At the HSE06 level, orthorhombic Cl (space group Cmce) shows a calculated band-gap energy of 4.30 eV.

According to isotropic Eliashberg theory in r2SCAN, Mo6ZnSi (space group Pm-3) has a superconducting critical temperature T_c from the isotropic Eliashberg equations of 0.5 K.

According to r2SCAN, γ-Bi2WO6 has an ion-clamped dielectric constant of 5.68, a frequency of the lowest Γ-point optical mode of 36 cm-1, a frequency of the highest optical mode at the Γ point (LO–TO splitting included) of 985 cm-1 and a mean polar phonon frequency of 80 cm-1.

At the r2SCAN+rVV10 level, orthorhombic Ca2InN (space group Cmcm) shows a mean interband contribution to Im ε between 800 and 2500 nm of 19.5, a spectrally averaged (700–1350 nm) volume-normalised absorption of a small nanosphere in water of 5.5 μm² per μm³ and a spectrally averaged (400–700 nm) volume-normalised absorption of a small nanosphere in water of 22.5 μm² per μm³.

According to r2SCAN, Reuss's bound at 300 K, rhombohedral MgZnTeSe (space group R3m) has a r2SCAN Reuss-averaged bulk modulus at 300 K of 47.6 GPa.

According to G0W0@r2SCAN (with r2SCAN's spin-orbit coupling added), monoclinic MgCd2Te3 (space group Cc) has a calculated energy difference between the lowest direct and fundamental quasiparticle gaps (G₀W₀ including spin–orbit coupling) of 0.00 eV.

According to strained cells' levels (r2SCAN, without spin-orbit coupling), chalcopyrite AgGaSe2 (space group I-42d) has a hole deformation potential of 2.5 eV.

According to r2SCAN+U+rVV10, hexagonal MoBr3(10-10) surface (space group P63/mcm) has a surface formation energy of 0.12 J/m².

At the r2SCAN+U level, monoclinic ScMo2O6 (space group P21) shows a density of 5.28 g/cm3 and an energy relative to competing phases of 33 meV atom⁻¹.

According to r2SCAN with independent particles and HSE06's gap, at long wavelengths, Sr3Ga4O9 (space group P-1) (gap: HSE06, wavelength: 589, thickness: 500) has a long-wavelength refractive index (IPA) of 1.729 and a static birefringence Δn (IPA) of 0.016.

At the r2SCAN, of the electrons alone, at long wavelengths level, chalcopyrite MgSiAs2 (space group I-42d) shows a Δn of 0.068 and a refractive index (RI) of 2.943.

At the r2SCAN, for the best-conducting or the mean polarisation level, monoclinic Ta2Ni9Cu (space group C2/m) (remark: above a zero of ε1 at 2.35 eV that is too damped to count) shows a lowest plasmon energy ħω_p (highest-conductivity or averaged polarization) of 12.23 eV.

According to r2SCAN+U, MnTi2O2(PO4)2 (space group P21/c) has a formation energy of -2.82 eV/atom.

At the r2SCAN+rVV10 level, Li4Ba3As4 (space group Immm) shows a formation energy of -1.13 eV/atom.

At the r2SCAN level, orthorhombic Y2Ni3 (space group Cmce) shows a charge-current spin polarization P_j (majority spin positive) of 0.00 %, a minimum plasma energy ħω_p over all directions of 2.51 eV, a maximum plasma frequency over all directions of 2.80 eV, a ρ × λ of 20.7 10⁻¹⁶ Ω m², a product of bulk resistivity and mean free path along the most favourable axis of 17.3 10⁻¹⁶ Ω m² and a ρ × λ (worst-case axis) of 23.1 10⁻¹⁶ Ω m².

According to PBEsol, hexagonal YRu3B2(11-20) surface (space group P6/mmm) has a workfunction of 4.14 eV.